DFT results

crystal & system & functional & result \\
\hline
reaction intermediate for Sc–O bond cleavage by F⁻ in ScCl$_{2}$(H$_{2}$O)-OSc(OH)$_{2}$(H$_{2}$O) (Sc$_{2}$O$_{3}$ cluster model) in aqueous solution & 3 further explicit waters, etchant at 1 mol/L, a path on which the metal first binds the new group; at this point: with the bond whole and a new group other than water on the metal & B3LYP-D4/C-PCM & interatomic distance r(Sc-O) for the bond to the departing group 2.078 Å; new-bond length d(Sc–F) 1.942 Å; angle between the newly bound group and the leaving group at the reaction center 96 deg \\
gas-phase protolysis Sc(acac)3 + HI → Sc(acac)2I + Hacac & Hacac: acetylacetone (enol), acac: acetylacetonate & ωB97X-D3(BJ) & length of the first reactant's scandium–oxygen bond undergoing reaction 2.09 Å; Sc–O Mayer bond order in the first reactant (reacting bond) 0.92; atomic charge of Sc in the first reactant from Hirshfeld population analysis 0.54 e; H–I bond length (reacting bond, second reactant) 1.61 Å; Mayer bond order in reactant 2 of the H–I bond involved in the reaction 0.99 \\
the gas-phase protolysis ScCp2Cl + CH3OH → Sc(CH3O)Cp2 + HCl & - & ωB97X-D3(BJ) & d(Sc–O) of the new bond in the first product 1.90 Å; first-product Mayer bond order for the newly created Sc–O bond 0.91; partial atomic charge (Hirshfeld) on Sc in product 1 0.49 e; H–Cl internuclear separation for the new bond in the second-listed product 1.28 Å; Mayer's bond order for the new hydrogen-chlorine bond in the second-listed product 0.99 \\
gas-phase protolysis ScCp2Cl + CH3CH2OH → Sc(CH3CH2O)Cp2 + HCl & - & ωB97X-D3(BJ) & d(Sc–O) of the new bond in the first product 1.90 Å; first-product Mayer bond order for the newly created Sc–O bond 0.92; partial atomic charge (Hirshfeld) on Sc in product 1 0.49 e; H–Cl internuclear separation for the new bond in the second-listed product 1.28 Å; Mayer's bond order for the new hydrogen-chlorine bond in the second-listed product 0.99 \\
the first intermediate in the aqueous cleavage of the Sc-O bond of Sc(OH)2(H2O)-OSi(OH)3 (a cluster model of a silicate of Sc) by HCl & 3 further explicit waters, etchant at 1 mol/L, its parts already together, a path on which the metal first binds the new group; at this point: with the bond whole and a new group other than water on the metal & B3LYP-D4/C-PCM & interatomic distance r(Sc-O) for the bond to the departing group 1.987 Å; new-bond length d(Sc–Cl) 2.467 Å; angle between the newly bound group and the leaving group at the reaction center 97 deg \\